DFT results

With r²SCAN, we obtain for a (061) slab of Pd3Pb3Bi4 (Cmcm) (slab: large) an adsorption energy of H by r2SCAN of 0.34 eV, an adsorption energy of CO by r2SCAN of -0.69 eV and an adsorption energy of H less that of CO by r2SCAN of 1.02 eV.
Calculations on a (001) slab of Ta8Mo4AsSe23 (Cm) with r²SCAN yield an adsorption energy of H by r2SCAN of -0.69 eV.
Calculations on TiTa2Si6 (P6222) with r²SCAN yield an adsorption energy of H by r2SCAN of -0.31 eV.
Calculations on a (210) slab of HfZnSi (Pnma) (slab: large) with r²SCAN yield an adsorption energy of H by r2SCAN of -0.32 eV.
Calculations on a (221) slab of Pd5AuSn2 (Cmmm) with r²SCAN yield an adsorption energy of H by r2SCAN of -0.62 eV, an adsorption energy of S by r2SCAN of -0.77 eV and an adsorption energy of H less that of S by r2SCAN of 0.15 eV.
Calculations on a (110) slab of Ni16CuGa15 (Fm-3m) (slab: large) with r²SCAN yield an adsorption energy of H by r2SCAN of -0.55 eV, an adsorption energy of Cl by r2SCAN of -1.18 eV and an adsorption energy of H less that of Cl by r2SCAN of 0.63 eV.
With r²SCAN, we obtain for a (100) slab of PtSbAs (P213) (slab: large) an adsorption energy of H by r2SCAN of -0.10 eV, an adsorption energy of CO by r2SCAN of -0.92 eV and an adsorption energy of H less that of CO by r2SCAN of 0.82 eV.
With r²SCAN, we obtain for a (102) slab of Ni2AlSi (P21) (slab: large) an adsorption energy of H by r2SCAN of -0.53 eV.
With r²SCAN, we obtain for a (001) slab of Ti2TaC3 (C2/m) (slab: large) an adsorption energy of H by r2SCAN of 0.38 eV.
With r²SCAN, we obtain for the (010) surface of Ru7Nb3O20 (Cmm2) (slab: large) an adsorption energy of H by r2SCAN of -0.39 eV.
With r²SCAN, we obtain for a (001) slab of TaSiAs (P4/nmm) (slab: large) an adsorption energy of H by r2SCAN of -0.09 eV, an adsorption energy of S by r2SCAN of 0.20 eV and an adsorption energy of H less that of S by r2SCAN of -0.30 eV.
Calculations on a (11-21) slab of Mn3N (P6322) with r²SCAN yield an adsorption energy of H by r2SCAN of -0.74 eV, an adsorption energy of S by r2SCAN of -2.62 eV and an adsorption energy of H less that of S by r2SCAN of 1.88 eV.
Calculations on the (001) surface of Ta3Au (P4/nmm) (slab: large) with r²SCAN yield an adsorption energy of H by r2SCAN of -0.08 eV.
Calculations on the (100) surface of LiSc3O4 (I4/mmm) (slab: large) with r²SCAN yield an adsorption energy of H by r2SCAN of -0.86 eV.
Calculations on the (11-23) surface of Ti9O2N4 (P-3c1) with r²SCAN yield an adsorption energy of H by r2SCAN of -1.19 eV.
With r²SCAN, we obtain for a (0001) slab of Ni3Pt4 (R3) an adsorption energy of H by r2SCAN of -0.52 eV, an adsorption energy of S by r2SCAN of -1.76 eV and an adsorption energy of H less that of S by r2SCAN of 1.25 eV.
With r²SCAN, we obtain for a (10-11) slab of Rh4InSn3 (R3) (slab: large) an adsorption energy of H by r2SCAN of -0.20 eV, an adsorption energy of S by r2SCAN of -0.93 eV and an adsorption energy of H less that of S by r2SCAN of 0.73 eV.
With r²SCAN, we obtain for a (10-14) slab of ordered Hf0.5Zr0.5C (R-3m) (slab: large) an adsorption energy of H by r2SCAN of -0.60 eV.
With r²SCAN, we obtain for a (100) slab of FePtGa2 (P21) (slab: large) an adsorption energy of H by r2SCAN of -0.23 eV, an adsorption energy of CO by r2SCAN of -1.04 eV and an adsorption energy of H less that of CO by r2SCAN of 0.81 eV.
Calculations on the (113) surface of Ti2GeSi3 (Amm2) (slab: large) with r²SCAN yield an adsorption energy of H by r2SCAN of -0.32 eV.
With r²SCAN, we obtain for the (110) surface of PtCu8 (I4/mmm) (slab: large) an adsorption energy of H by r2SCAN of -0.34 eV, an adsorption energy of S by r2SCAN of -1.99 eV and an adsorption energy of H less that of S by r2SCAN of 1.65 eV.
Calculations on the (100) surface of CoAsTe (P213) (slab: large) with r²SCAN yield an adsorption energy of H by r2SCAN of -0.16 eV, an adsorption energy of CO by r2SCAN of -1.70 eV and an adsorption energy of H less that of CO by r2SCAN of 1.54 eV.
With r²SCAN, we obtain for a (10-14) slab of LuScSb2 (R-3m) (slab: large) an adsorption energy of H by r2SCAN of 0.89 eV, an adsorption energy of CO by r2SCAN of -0.76 eV and an adsorption energy of H less that of CO by r2SCAN of 1.66 eV.
With r²SCAN, we obtain for Mg2Cu (Fddd) (slab: large) an adsorption energy of H by r2SCAN of -0.35 eV, an adsorption energy of N by r2SCAN of -0.45 eV and an adsorption energy of H less that of N by r2SCAN of 0.09 eV.